Calculated properties

zinc-blende GaAs (F4̄3m, No. 216), Ti interstitial defect by HSE06 hybrid DFT -> nearest-neighbour distance dNN of Ti (neighbour: Ga), charge +2 2.65 Å, nearest-neighbour distance dNN of Ti (neighbour: Ga), charge +1 2.61 Å
an adatom of Ti on free-standing monolayer GaS by HSE06 hybrid DFT (remark: such sites, shapes and spins missed their lab check) -> d_min(Ti–Ga) in charge state -1 2.36 Å, Ti height above the top atomic layer in charge state -1 0.53 Å, Bader charge of the Ti atom in charge state -1 1.37 e, total spin moment, charge state -2 0.0 μB, d_min(Ti–Ga) in charge state -2 2.31 Å, Ti height above the top atomic layer in charge state -2 0.35 Å